DFT results

compound & space group & system & functional & remark & result \\
\hline
titanium-doped Hf$_{0.5}$Zr$_{0.5}$O$_2$, antipolar orthorhombic phase (Pbca), dopant concentration 9.38% of cation sites & - & stress-free, one quasi-random Zr15Hf14Ti3O64 cell & DFT-r2SCAN & not checked against measurements & calculated energy gap (counting any defect levels) 3.34 eV \\
dissociative electron ionization of gaseous GeH$_2$(OH$_2$) to GeH$_2$⁺ (as an ion–neutral complex), H$_2$O and 2 electrons & - & - & B2GP-PLYP-D3(BJ)//ωB97X-D3(BJ) & not checked against measurements & E$_{th}$ (thermochemical, 0 K) 9.22 eV \\
wurtzite GaN & - & Bi$_\text{Ga}$ center & DD-RSH-CAM & a further charge may be stable & highest stable charge q 2 e; lowest stable charge state 0.00 e \\
organosilicate glass (SiCOH) with CH2 as a quarter of its bridges (modelled as Si32C16O48H32) & - & reaction Si-C + HCl → Si-Cl + H-C of one molecule with one Si-C bond, at one 1.9 Å bond picked for a low product, with the attacked Si bonded to 1 O and 3 C, and the leaving C to 2 H and 2 Si at angles of 108°, 109° and 117° to the bond & PBE0-D3(BJ) on r²SCAN+rVV10 geometries & not checked against measurements; the glass is a bond-switching model & energy of the pre-reaction complex relative to the gas-phase molecule and the bare glass -0.23 eV \\
adsorbed CH$_2$F$_2$ on clean TiN(100) & - & coverage 0.86 per nm², intact & rev-vdW-DF2 & the same calculation in r2SCAN+rVV10 missed its lab check; the program warned about an electronic state & E$_{ads}$ (negative for stable adsorption) -0.36 eV \\
m-ZrO$_2$(010) with TiN(001) top and bottom electrodes and 5.5 additional O atoms per nm² & - & O atom (bonded to 4 Zr at 2.20 to 2.23 Å; 4.4 Å into the monoclinic ZrO2(010) from the electrode's outer plane) in a stack & LAK ΔSCF on r²SCAN geometries & atoms' shifts narrowly missed their lab check; one small model of the interface; the shift's zero is unsure by a few tenths of an eV & O 1s CLS vs. mean BE in m-ZrO$_2$(010) at 3–5.5 Å from the metal 0.04 eV \\
monoclinic ZrO$_2$ & #14 & Zr$_\text{i}$ center, charge +1, spin 1/2, about C1 symmetry, nucleus: Zr with 7 O at 2.13 to 2.29 Å and 1 Zr at 2.76 Å, 2.76 Å from the atom with the most spin & PBEsol on HSE06 geometries & not checked against measurements & ⁹¹Zr quadrupole coupling constant C$_Q$ 23.9 MHz \\
O-deficient site (V_O) with added H close to the a-SiO$_2$/a-InGaZnO$_4$ interface & - & 1.6 Å into the amorphous SiO2 from interface 1 & DFT-r2SCAN & one site in one model; the passivant doesn't stay bonded at the defect; an unsure charge correction; not checked against measurements & H dissociation energy to interstitial H 4.1 Å into a-SiO$_2$, E$_F$ at the VBM of a-InGaZnO$_4$ 0.11 eV; E$_b$ (positive if bound) vs. interstitial H 4.1 Å into amorphous SiO$_2$, E$_F$ at mid-gap of amorphous InGaZnO$_4$ 0.11 eV; E$_{bind}$ (> 0 if bound) relative to interstitial H 4.1 Å into amorphous SiO$_2$, E$_F$ at CBM (a-InGaZnO$_4$) 0.11 eV \\